Computed values

Formula	Symmetry	Functional	Remark	Formation energy per atom [eV/atom]
Cs$_3$Ag$_2$Cl$_3$IBr	I$\bar{4}$m2	r2SCAN	-	-1.50
Hf$_{12}$TeS$_3$	P1	r2SCAN	-	-0.65
Mg3RhCu2	P4/mmm	PBEsol	-	-0.19
Ru$_5$Ni$_2$	R$\bar{3}$m	PET-OMat-S (machine-learned potential)	-	0.15
LaO2	P-1	HSE06	doubtful: it includes the strain energy of another functional's geometry	-2.82
Cu$_2$SnSSe$_2$	Cmc2$_1$	r²SCAN+D3(BJ)-ATM	-	-0.36
Hf$_4$PtPd	P4/mmm	PET-OMat-S (machine-learned potential)	-	-0.64
Ti$_3$Cr$_2$N$_5$	Immm	MS-PBEl	doubtful: it includes the strain energy of another functional's geometry	-1.22
Ca2Cu2Ga	C2/c	HSE06	doubtful: it includes the strain energy of another functional's geometry	-0.26
LuScCu$_2$O$_2$SeS	Imm2	r2SCAN	-	-2.11
Al3Ga2NP4	Imm2	PET-MAD-S 1.6 (machine-learned potential)	-	-0.61
Mg$_2$YAg	F$\bar{4}$3m	PBEsol	-	-0.20
La$_3$Au$_2$Si$_4$	C2/m	PBEsol	-	-0.88
Ba$_4$SrCaO$_6$	C2/m	HSE06	doubtful: two programs disagree under PBEsol	-2.66
bismuth indate	Pnma	PBEsol	-	-1.46
V$_3$PtS$_7$Te	R3m	LAK	doubtful: it includes the strain energy of another functional's geometry	-0.76